Relaxed structures from a DFT study of interstitial Mg at the threading screw (c-type) dislocation in AlN (P63mc)

They can include metastable forms and reference structures, such as a clean host or a free molecule. Learned potentials proposed many of the starting structures, and made any amorphous part.

The defect in the dipole's cell (Al336MgN336, charge +1, net moment 1 μB), relaxed in r2SCAN:
673
Lattice="17.0646 -18.8737 2.4891 20.2065 18.8737 -2.4891 0 0 9.9566" pbc="T T T"
N 26.643 11.685 -1.423
N 15.856 14.314 -1.356
N 17.383 11.663 -1.343
N 20.458 11.694 -1.217
N 23.55 11.7 -1.243
N 18.911 14.407 -1.131
N 22.006 14.407 -1.072
Al 14.229 9.877 -1.018
Al 26.669 9.889 -0.873
Al 15.796 7.215 -0.817
Al 17.352 9.876 -0.768
Al 15.804 12.526 -0.841
N 20.447 17.113 -0.84
Al 25.095 7.221 -0.728
Al 20.448 9.892 -0.655
Al 23.552 9.901 -0.689
Al 25.117 12.584 -0.684
Al 18.893 7.189 -0.637
Al 21.994 7.202 -0.606
Al 18.899 12.586 -0.642
Al 22.005 12.591 -0.588
Al 17.343 15.28 -0.564
Al 17.337 4.501 -0.541
Al 23.536 4.517 -0.477
Al 20.435 4.502 -0.44
Al 20.453 15.283 -0.423
Al 18.884 1.809 -0.205
Al 21.97 1.811 -0.176
N 4.921 4.509 -0.122
Al 20.419 -0.885 0.118
Al 1.817 0.886 0.055
Al 4.905 0.883 0.07
Al 32.856 0.937 0.138
Al 35.994 0.881 0.081
N 7.983 4.614 0.091
Al 14.117 -0.924 0.207
Al 23.511 -0.885 0.187
Al 7.943 0.925 0.24
N 9.336 2.074 0.17
N 32.835 4.517 0.154
N 27.991 -2.066 0.324
Al 26.571 -0.936 0.424
N 9.598 7.203 0.408
Al 15.767 -3.581 0.503
Al 6.457 3.594 0.47
N 11.068 -4.502 0.596
Al 25.064 -3.603 0.597
N 11.159 4.5 0.59
N 11.152 9.884 0.56
N 29.765 -4.505 0.706
Al 11.062 1.494 0.674
N 29.702 4.466 0.674
Al 12.666 -3.53 0.825
Al 31.343 3.512 0.827
Al 7.978 6.345 0.809
N 12.708 7.197 0.767
Al 26.594 -6.356 0.932
Al 29.685 -1.554 0.939
Al 9.448 3.769 0.88
N 28.188 7.185 0.887
N 14.257 9.886 0.883
N 7.978 -4.485 1.046
Al 28.063 -3.774 1.042
N 31.479 -1.971 1.046
N 12.871 1.957 1.042
N 26.633 9.876 1.026
N 14.278 4.548 1.105
N 15.814 7.202 1.083
N 17.362 9.889 1.13
N 15.813 12.578 1.053
Al 11.132 -6.284 1.174
N 9.564 -1.737 1.211
N 26.613 4.5 1.172
Al 11.116 6.297 1.173
N 25.072 7.197 1.167
N 20.446 9.896 1.245
N 23.536 9.901 1.211
N 25.091 12.596 1.218
Al 9.574 -8.985 1.314
Al 29.737 -6.319 1.286
N 4.901 -4.473 1.332
Al 29.789 6.275 1.264
N 18.897 7.178 1.262
N 21.986 7.189 1.295
Al 12.671 8.987 1.327
N 18.904 12.608 1.258
N 21.996 12.605 1.312
N 17.356 15.319 1.331
N 17.34 4.469 1.358
N 23.526 4.486 1.423
Al 8.017 -6.296 1.544
Al 9.565 -3.616 1.502
N 6.431 -1.774 1.513
N 28.042 1.819 1.514
N 20.433 4.474 1.461
Al 28.224 8.985 1.466
Al 14.229 11.671 1.475
N 20.452 15.308 1.476
Al 31.346 -3.71 1.603
N 3.35 -1.767 1.643
N 34.396 -1.735 1.553
N 15.762 1.744 1.593
N 25.01 1.785 1.65
Al 12.7 3.675 1.564
Al 14.233 6.337 1.583
Al 15.788 8.996 1.624
N 18.869 1.767 1.696
N 21.962 1.773 1.725
Al 28.203 3.709 1.729
Al 26.65 6.33 1.667
Al 25.099 8.998 1.726
Al 17.347 11.676 1.736
Al 26.652 11.656 1.66
Al 15.795 14.36 1.708
Al 17.329 6.292 1.824
Al 18.892 8.985 1.802
Al 21.995 8.997 1.84
Al 23.552 11.691 1.835
Al 6.469 -3.607 1.903
Al 15.765 3.601 1.927
Al 20.436 6.295 1.93
Al 23.54 6.309 1.888
Al 20.446 11.69 1.86
Al 18.889 14.387 1.945
N 17.303 -0.933 2.01
N 20.428 -0.924 2.019
N 1.805 0.928 1.954
N 4.906 0.931 1.975
N 35.957 0.938 1.973
Al 25.08 3.628 2.025
Al 22.002 14.383 2.006
Al 3.358 -3.596 2.055
N 14.094 -0.98 2.127
N 23.543 -0.923 2.092
N 7.947 0.938 2.104
N 32.737 1.017 2.065
Al 18.872 3.599 2.098
Al 21.976 3.607 2.129
Al 7.887 -0.888 2.211
Al 32.802 -0.903 2.162
Al 10.676 -0.725 2.196
Al 14.128 0.943 2.198
Al 20.445 17.073 2.237
N 18.878 -14.369 2.304
N 18.873 -3.61 2.281
N 21.989 -3.608 2.32
Al 1.8 -0.906 2.342
Al 4.895 -0.91 2.316
N 26.632 -0.91 2.293
Al 35.956 -0.903 2.322
Al 29.23 0.586 2.27
N 15.759 -14.36 2.377
N 15.753 -3.619 2.398
Al 17.305 0.907 2.356
Al 20.409 0.909 2.407
Al 23.485 0.917 2.434
Al 26.45 0.918 2.407
N 10.974 0.992 2.433
N 6.475 3.62 2.375
N 17.322 -11.68 2.494
N 20.432 -11.675 2.476
N 18.878 -8.985 2.519
N 17.32 -6.297 2.498
N 20.432 -6.291 2.458
N 25.102 -3.608 2.501
N 23.526 -11.646 2.606
N 15.769 -8.998 2.623
N 21.984 -8.974 2.563
N 23.547 -6.295 2.572
Al 3.36 1.784 2.648
N 14.204 -11.67 2.666
N 14.208 -6.34 2.689
N 12.638 -3.684 2.73
Al 15.739 -1.77 2.74
Al 18.866 -1.783 2.691
Al 21.976 -1.783 2.732
Al 34.408 1.793 2.704
N 9.552 3.693 2.738
N 31.285 3.688 2.743
N 8.024 6.324 2.708
Al 17.329 -15.288 2.835
Al 20.428 -15.293 2.833
N 25.1 -8.995 2.753
N 26.646 -6.324 2.832
N 29.705 -1.122 2.768
Al 6.439 1.785 2.761
N 12.64 -8.992 2.874
Al 20.425 -4.478 2.941
N 28.173 -3.681 2.929
Al 25.081 -1.78 2.892
Al 14.232 -15.278 2.977
Al 18.882 -12.593 3.014
N 11.073 -11.682 2.976
Al 17.326 -4.479 2.979
Al 23.525 -4.482 3.05
Al 9.493 1.847 3.037
Al 4.911 4.485 2.954
Al 15.782 -12.586 3.106
Al 21.972 -12.587 3.073
Al 17.337 -9.894 3.135
Al 20.428 -9.886 3.108
Al 18.881 -7.183 3.079
Al 21.974 -7.177 3.12
N 11.083 -6.303 3.075
N 11.157 6.274 3.073
Al 23.512 -9.874 3.234
N 9.533 -8.991 3.211
Al 15.791 -7.203 3.192
N 29.775 -6.3 3.185
Al 14.242 -4.539 3.179
Al 7.977 4.519 3.223
Al 32.901 4.544 3.193
N 29.736 6.307 3.167
N 12.707 8.966 3.227
Al 12.678 -12.577 3.344
Al 14.233 -9.885 3.31
Al 25.064 -7.205 3.311
Al 12.727 -1.961 3.319
Al 28.173 -1.877 3.346
Al 31.359 1.962 3.307
N 7.956 -6.33 3.445
Al 26.586 -4.534 3.361
N 9.424 -3.726 3.372
N 28.19 8.992 3.366
N 14.266 11.661 3.373
Al 26.63 -9.886 3.489
Al 12.679 -7.201 3.471
N 31.326 -3.585 3.49
N 12.668 3.516 3.461
N 14.248 6.266 3.477
Al 9.563 7.186 3.479
N 15.81 8.968 3.522
Al 11.124 -9.894 3.611
Al 28.182 -7.202 3.611
N 28.073 3.769 3.562
N 26.599 6.345 3.563
N 25.076 9.003 3.624
Al 11.12 9.874 3.64
N 17.378 11.663 3.631
N 26.634 11.672 3.56
N 15.86 14.342 3.59
Al 11.101 -4.513 3.661
Al 11.072 4.491 3.688
N 17.348 6.263 3.722
N 18.909 8.969 3.7
N 21.995 8.987 3.74
N 23.547 11.703 3.735
Al 9.567 -7.206 3.83
Al 29.729 -4.529 3.791
N 6.429 -3.576 3.812
N 10.965 -1.378 3.795
N 29.608 1.37 3.815
N 15.784 3.558 3.817
Al 29.765 4.543 3.768
N 20.443 6.272 3.829
N 23.529 6.285 3.789
N 20.457 11.691 3.761
N 18.915 14.397 3.847
N 25.067 3.592 3.928
Al 12.66 7.182 3.857
N 22.01 14.407 3.907
N 3.34 -3.57 3.954
N 18.883 3.57 3.995
N 21.979 3.575 4.027
Al 28.217 7.213 3.958
Al 14.227 9.868 3.963
N 7.907 -0.87 4.058
N 32.81 -0.828 4.066
N 14.12 0.861 4.113
Al 26.66 9.884 4.109
Al 15.802 12.545 4.122
N 20.468 17.107 4.138
Al 7.967 -4.593 4.162
Al 9.288 -2.057 4.197
Al 31.184 -1.804 4.19
N 1.796 -0.876 4.241
N 4.883 -0.876 4.215
N 35.956 -0.869 4.217
N 17.306 0.874 4.248
N 26.538 0.897 4.25
Al 14.193 4.48 4.159
Al 15.773 7.182 4.161
Al 17.342 9.87 4.207
N 20.422 0.88 4.305
N 23.514 0.885 4.332
Al 12.445 1.757 4.267
Al 27.952 2.062 4.321
Al 26.592 4.62 4.297
Al 18.881 7.184 4.339
Al 25.08 7.235 4.252
Al 20.442 9.89 4.323
Al 23.546 9.906 4.29
Al 18.898 12.58 4.336
Al 25.116 12.587 4.294
Al 4.901 -4.499 4.41
Al 17.307 4.49 4.434
Al 21.984 7.202 4.374
Al 22.004 12.591 4.391
Al 17.349 15.265 4.417
N 3.394 1.813 4.547
Al 20.423 4.499 4.538
Al 23.524 4.516 4.5
Al 6.434 -1.808 4.649
N 15.807 -1.825 4.635
N 18.899 -1.81 4.59
N 22.018 -1.807 4.632
Al 34.364 -1.795 4.608
Al 15.7 1.799 4.613
N 34.495 1.855 4.587
Al 20.458 15.279 4.554
N 17.318 -15.252 4.734
N 20.43 -15.259 4.733
Al 3.348 -1.805 4.728
N 6.528 1.808 4.662
N 20.448 -4.494 4.842
N 25.173 -1.805 4.795
Al 18.852 1.806 4.766
Al 21.961 1.814 4.811
Al 25.046 1.835 4.787
N 14.201 -15.233 4.869
N 18.881 -12.573 4.914
N 17.336 -4.504 4.878
N 9.713 1.852 4.895
N 4.946 4.5 4.856
N 15.766 -12.564 5.004
N 21.988 -12.569 4.973
N 17.333 -9.89 5.034
N 20.439 -9.88 5.009
N 18.888 -7.19 4.979
N 21.998 -7.183 5.02
N 23.571 -4.495 4.953
Al 1.837 0.888 5.031
Al 36.026 0.895 5.037
Al 17.324 -17.083 5.133
N 23.542 -9.876 5.132
N 15.791 -7.223 5.09
N 14.268 -4.614 5.074
Al 17.346 -0.884 5.082
Al 20.443 -0.884 5.096
Al 4.945 0.881 5.059
N 31.617 2.126 5.136
N 8.063 4.511 5.114
N 32.931 4.651 5.087
N 12.653 -12.526 5.232
N 14.213 -9.87 5.207
N 25.107 -7.203 5.207
N 26.676 -4.518 5.249
N 12.912 -2.075 5.153
Al 14.304 -0.927 5.232
Al 23.559 -0.88 5.165
Al 8.137 0.92 5.168
Al 33.014 0.944 5.172
N 28.393 -1.794 5.267
Al 18.881 -14.391 5.382
N 26.664 -9.893 5.387
N 12.65 -7.203 5.373
Al 18.889 -3.578 5.361
Al 21.992 -3.579 5.399
Al 26.721 -0.891 5.381
N 9.611 7.189 5.377
Al 15.783 -14.384 5.459
N 11.091 -9.883 5.511
N 28.227 -7.211 5.51
Al 20.435 -6.276 5.537
Al 15.792 -3.595 5.464
Al 6.483 3.577 5.465
N 11.153 9.871 5.539
Al 17.339 -11.691 5.573
Al 20.43 -11.686 5.554
Al 18.887 -8.983 5.596
Al 21.977 -8.976 5.644
Al 17.342 -6.284 5.572
N 11.088 -4.502 5.561
Al 25.095 -3.583 5.596
Al 11.181 -1.502 5.65
Al 29.925 1.477 5.635
N 11.181 4.495 5.582
Al 14.241 -11.667 5.737
Al 23.514 -11.674 5.694
Al 15.8 -8.998 5.703
N 9.537 -7.199 5.731
Al 23.535 -6.282 5.652
N 29.801 -4.535 5.68
N 29.736 4.533 5.65
Al 25.078 -8.995 5.832
Al 14.269 -6.347 5.782
Al 9.583 3.521 5.802
Al 8.019 6.287 5.779
N 12.704 7.182 5.753
Al 26.633 -6.311 5.907
Al 12.799 -3.772 5.859
Al 31.462 3.828 5.851
N 28.185 7.213 5.86
N 14.259 9.868 5.861
Al 12.681 -8.99 5.952
Al 28.203 -3.602 5.966
N 9.373 -1.961 6.01
N 14.266 4.478 6.041
N 26.641 9.903 6.009
N 15.845 12.523 6.021
Al 11.131 -11.671 6.061
Al 11.13 -6.3 6.138
N 7.965 -4.55 6.066
N 31.382 -1.855 6.117
N 15.808 7.179 6.056
N 17.368 9.865 6.105
N 12.681 1.728 6.207
N 28.128 1.93 6.155
N 26.609 4.553 6.195
Al 11.113 6.276 6.163
N 18.9 7.172 6.239
N 25.074 7.215 6.151
N 20.45 9.893 6.224
N 23.539 9.909 6.19
N 18.913 12.597 6.238
N 25.102 12.61 6.194
Al 9.575 -8.987 6.289
Al 29.739 -6.318 6.281
N 4.901 -4.468 6.31
N 17.341 4.471 6.337
Al 29.781 6.318 6.252
N 21.99 7.188 6.275
Al 12.672 8.974 6.305
N 22.003 12.607 6.291
N 17.371 15.299 6.327
N 20.441 4.471 6.439
N 23.537 4.479 6.401
Al 28.227 9.007 6.445
Al 14.239 11.654 6.443
Al 8.011 -6.337 6.547
Al 9.543 -3.68 6.531
Al 31.337 -3.681 6.52
N 34.435 -1.774 6.51
N 6.479 -1.746 6.545
N 15.813 1.771 6.516
Al 12.679 3.609 6.494
Al 14.227 6.291 6.536
N 20.466 15.306 6.453
N 3.369 -1.765 6.629
Al 28.195 3.675 6.618
Al 15.787 8.978 6.597
Al 26.675 11.693 6.638
N 18.891 1.769 6.667
N 21.996 1.772 6.709
N 25.12 1.768 6.682
Al 26.654 6.358 6.657
Al 25.104 9.016 6.705
Al 17.366 11.644 6.714
Al 15.849 14.268 6.699
Al 29.923 -1.023 6.775
Al 17.332 6.29 6.801
Al 18.899 8.975 6.78
Al 22.001 8.997 6.818
Al 20.456 11.686 6.839
Al 23.563 11.699 6.813
Al 6.475 -3.602 6.882
N 1.847 0.927 6.931
N 36.05 0.936 6.939
Al 15.772 3.605 6.904
Al 20.441 6.292 6.908
Al 23.547 6.308 6.863
Al 18.909 14.377 6.925
N 17.357 -17.05 7.028
Al 3.363 -3.595 7.037
N 17.347 -0.931 6.988
N 20.452 -0.923 6.997
N 4.956 0.932 6.953
N 33.097 0.934 7.019
Al 25.101 3.626 7.003
Al 22.016 14.385 6.984
N 14.299 -0.945 7.098
N 23.572 -0.927 7.059
Al 32.913 -0.896 7.143
N 8.16 0.977 7.088
Al 18.88 3.6 7.072
Al 21.988 3.605 7.109
Al 8.111 -0.945 7.157
Al 11.574 0.706 7.186
N 30.27 0.715 7.204
Al 14.359 0.882 7.208
Al 20.464 17.072 7.214
N 18.894 -14.369 7.282
N 18.888 -3.61 7.261
N 21.999 -3.609 7.297
Al 1.819 -0.906 7.32
Al 4.934 -0.907 7.299
N 26.746 -0.938 7.283
Al 35.984 -0.904 7.286
Al 17.345 0.909 7.33
Al 26.751 0.979 7.308
N 15.785 -14.35 7.359
N 20.439 -6.294 7.437
N 15.776 -3.621 7.37
N 11.266 -1.011 7.418
Al 20.435 0.91 7.382
Al 23.546 0.913 7.395
N 6.498 3.617 7.36
N 17.334 -11.675 7.472
N 20.444 -11.679 7.455
N 18.885 -8.986 7.497
N 21.993 -8.984 7.543
N 17.331 -6.298 7.473
N 25.111 -3.608 7.49
N 23.55 -11.679 7.589
N 14.233 -11.628 7.637
N 15.781 -8.984 7.602
N 23.551 -6.298 7.551
Al 3.395 1.784 7.623
N 25.102 -9.009 7.728
N 14.225 -6.325 7.682
N 12.695 -3.7 7.719
Al 18.892 -1.782 7.673
Al 21.995 -1.781 7.707
Al 6.514 1.767 7.696
Al 34.554 1.796 7.719
N 9.612 3.677 7.707
N 31.348 3.714 7.698
N 8.037 6.334 7.671
Al 17.346 -15.286 7.815
Al 20.445 -15.294 7.81
N 26.647 -6.353 7.797
N 28.194 -3.731 7.849
Al 15.81 -1.787 7.761
Al 25.111 -1.762 7.844
Al 31.608 1.869 7.768
Al 14.251 -15.259 7.942
N 12.647 -8.978 7.853
Al 20.435 -4.48 7.919
Al 4.924 4.478 7.936
Al 18.89 -12.592 7.993
N 11.087 -11.656 7.966
N 11.088 -6.277 8.04
Al 17.34 -4.483 7.954
Al 23.53 -4.483 8.031
Al 12.755 -1.855 8.027
Al 15.794 -12.574 8.079
Al 21.984 -12.598 8.054
Al 17.343 -9.889 8.114
Al 20.434 -9.89 8.087
Al 18.887 -7.184 8.058
Al 21.979 -7.184 8.098
N 11.161 6.296 8.064
Al 23.523 -9.896 8.21
N 9.537 -8.967 8.19
Al 15.803 -7.195 8.18
N 29.775 -6.324 8.181
Al 14.271 -4.523 8.206
Al 8.007 4.533 8.152
Al 32.928 4.532 8.219
N 29.73 6.263 8.153
N 12.709 8.979 8.205
Al 12.723 -12.504 8.334
Al 14.246 -9.859 8.291
Al 25.065 -7.219 8.282
Al 26.596 -4.567 8.294
Al 9.524 1.955 8.294
N 28.195 8.982 8.345
N 14.266 11.667 8.344
Al 12.683 -7.186 8.445
N 7.996 -6.27 8.441
N 31.43 -3.769 8.405
N 9.576 -3.525 8.428
Al 28.1 -2.009 8.432
N 12.822 3.718 8.364
N 14.288 6.323 8.437
Al 26.631 -9.901 8.465
N 28.139 3.551 8.545
Al 9.565 7.19 8.463
N 15.82 8.988 8.497
Al 11.127 -9.871 8.593
Al 28.18 -7.216 8.593
N 29.843 -1.463 8.612
Al 11.145 4.507 8.648
N 26.629 6.313 8.551
N 25.088 8.997 8.603
Al 11.118 9.872 8.618
Al 11.172 -4.496 8.659
Al 29.755 -4.535 8.747
Al 29.811 4.472 8.734
N 17.36 6.274 8.703
N 18.915 8.971 8.68
N 22 8.987 8.718
Al 9.584 -7.183 8.822
N 6.459 -3.56 8.773
N 11.284 1.363 8.781
N 15.815 3.572 8.814
N 20.452 6.273 8.807
N 23.539 6.282 8.762
Al 12.677 7.198 8.823
N 3.358 -3.569 8.935
N 25.078 3.584 8.902
Al 28.233 7.201 8.947
N 32.894 -0.869 9.019
N 18.901 3.571 8.971
N 21.991 3.575 9.008
Al 8.048 -4.483 9.121
N 8.121 -0.865 9.071
N 14.342 0.862 9.055
Al 31.508 -2.082 9.16
Al 9.79 -1.762 9.224
N 1.816 -0.877 9.22
N 4.937 -0.875 9.192
N 35.982 -0.87 9.188
Mg 30.089 0.433 9.162
N 17.36 0.874 9.228
N 26.619 0.877 9.238
Al 12.958 2.049 9.187
Al 14.275 4.588 9.158
Al 26.631 4.573 9.24
N 20.436 0.877 9.28
N 23.515 0.868 9.289
Al 4.93 -4.487 9.386
N 3.364 1.814 9.522
Al 6.538 -1.8 9.566
N 18.868 -1.809 9.573
N 21.984 -1.812 9.608
Al 34.415 -1.797 9.604
N 6.447 1.825 9.591
N 34.433 1.825 9.621
N 17.338 -15.252 9.716
N 20.446 -15.259 9.71
Al 3.381 -1.803 9.698
N 15.73 -1.811 9.663
N 25.08 -1.819 9.745
Al 15.807 1.805 9.655
Al 25.035 1.822 9.707
N 31.338 1.883 9.692
Al 27.873 2.072 9.658
N 14.228 -15.238 9.85
N 20.43 -4.496 9.82
N 18.884 -12.569 9.893
N 17.309 -4.497 9.857
N 23.54 -4.507 9.931
N 12.549 -1.859 9.884
N 15.771 -12.556 9.979
N 21.992 -12.575 9.954
N 17.326 -9.879 10.014
N 20.434 -9.881 9.987
N 18.876 -7.187 9.959
N 21.985 -7.189 9.997
Al 17.374 -17.084 10.115
N 23.535 -9.884 10.107
N 15.766 -7.193 10.076
N 14.19 -4.516 10.097
Al 17.308 -0.882 10.071
N 12.669 -12.536 10.233
N 14.21 -9.866 10.19
N 25.081 -7.232 10.181
N 26.6 -4.61 10.193
N 12.635 -7.196 10.343
Al 18.871 -3.578 10.339
Al 15.799 -14.374 10.432
Al 18.894 -14.388 10.361
N 26.661 -9.893 10.366
Al 21.971 -3.582 10.377
Al 20.433 -11.687 10.532
N 11.087 -9.89 10.491
N 28.213 -7.213 10.495
Al 20.426 -6.277 10.515
Al 17.34 -11.684 10.55
Al 18.882 -8.98 10.575
Al 21.973 -8.98 10.62
Al 17.329 -6.277 10.556
Al 23.521 -6.291 10.627
Al 14.249 -11.663 10.727
Al 23.519 -11.678 10.663
Al 15.789 -8.981 10.683
N 9.54 -7.193 10.718
Al 25.067 -9.009 10.81
Al 14.227 -6.294 10.755
Al 12.676 -8.984 10.931
Al 11.127 -11.684 11.037
N 17.327 -17.057 12.016
